Q: What does M08-SO give for the V_In⁰ defect (site 2 of 5) in In₅NP₄ [#8] (30-atom supercell) (remark: doubtful)?
A: The calculated HOMO-LUMO gap is 0.000 eV, the total magnetization of the cell is 0.500 μ_B and the largest single-site spin moment (m_max) is 0.111 μ_B.

Q: What does r2SCAN meta-GGA give for the Hf_Sn defect in α-tin (substituted fraction x = 1/32)?
A: The average DOS within approximately ±0.4 eV of the Fermi level is 0.075 states/eV per atom.

Task: estimate the DFT (PBEsol) result for a (101̄0)-oriented surface of UAu₂ [#191] (slab thickness = 8.3 Å) (remark: not the ground state).
Answer: average DOS within approximately ±0.2 eV of the Fermi level 1.985 states/eV per atom, near-E_F spin polarization 67.64 % and largest single-site spin moment (m_max) 2.541 μ_B

Task: estimate the DFT (PBEsol) result for the (110) surface of In2SeS [Pmn21] (3.8 Å film).
Answer: conduction band minimum below the vacuum level 4.2 eV

Q: What does HSE06 hybrid DFT give for Ti₃Ta₃Ge₄ [#5]?
A: The average DOS within approximately ±0.4 eV of the Fermi level is 0.277 states/eV per atom.

Q: What does r2SCAN meta-GGA give for the Cd_B defect (next to 4 N) in B₅N₄As [#44] (substituted fraction x = 1/25)?
A: The average DOS within approximately ±0.4 eV of the Fermi level is 0.034 states/eV per atom.

Task: estimate the r2SCAN meta-GGA result for the La_Ba defect in Ba₂BiI [#166] (substituted fraction x = 1/14) (remark: doubtful).
Answer: substitution energy E_sub 0.7 eV

Task: estimate the DFT (PBEsol) result for Sc₄CuAuAg₆ [#107].
Answer: average DOS within approximately ±0.4 eV of the Fermi level 0.379 states/eV per atom, frequency of the highest optical mode at Γ in the computed cell 242.8 cm⁻¹ and E_mix (ref. Sc₂AuAg₃ and Sc₂CuAg₃, both P4mm) 1.213 meV per atom

Task: estimate the r2SCAN meta-GGA result for the P_As defect (site 2 of 3) in La₂MnCo₃As₄ [#115] (substituted fraction x = 1/16) (remark: not the ground state).
Answer: cell length a 4.206 angstrom, cell parameter along the c axis 9.894 angstrom, average of the 4 shortest interatomic distances from the doping site 2.265 angstrom and change in average atomic volume -0.478 %

Q: What does r2SCAN meta-GGA give for BaAl2O4 [P6322]?
A: The formation energy from the elements is -3.3 eV per atom.
In the lab, BaAl2O4 (P63) shows a formation enthalpy of -2327.6 kJ/mol, or -3.4462 eV/atom (298 K).

Task: estimate the HSE06 hybrid DFT result for BaCaRuAlO₆ [#216] (remark: not the ground state).
Answer: net spin moment 0.3 μB/atom

Q: What does r2SCAN meta-GGA give for K₃PtH₅ [#127]?
A: The cell length a is 7.348 angstrom and the cell parameter along the c axis is 5.718 angstrom.